lithium metasilicate in C2221, orthorhombic / r2SCAN / density: 2.57 g/cm³ / energy above competing phases: 34 meV/atom / cohesive energy: 5.42 eV/atom; vs experiment: Li2SiO3 (Cmc21): density 2.52 g/cm³